1. tetragonal Cu-Al compound CuAl₂ (No. 140), Bᵢ, lowest-energy site, B coordinated by 5 Al and 2 Cu, B from B₂H₆ with H₂ as by-product: DFT-r2SCAN (remark: not checked against measurements) solution energy (without zero-point energy) 1.23 eV, solution energy (with zero-point energy) 0.89 eV